Calculated properties

PBEsol ΔSCF on r²SCAN+rVV10 geometries run on fluorinated (1̄11) face of monoclinic-phase HfO₂ carrying 18.3 fluorine atoms per square nanometer, C atom (bonded to 3 H and N; one of 6 alike) of intact adsorbed SiH(NMe2)3, surface concentration Γ = 0.76 nm⁻² (remark: its lab check passed, but had no case like this; the surface is metastable, as it has a lower form; a bond of the surface opens) finished: core-level C 1s binding energy (from the vacuum level of the adsorbate-free surface, calibrated to one measured line) = 292.94 eV
CCSD(T)//ωB97X-D3(BJ) run on the gas-phase addition OsO4 + HF → OsO3(OH)F (remark: not checked against measurements) finished: reaction enthalpy at 298 K = 63.2 kJ/mol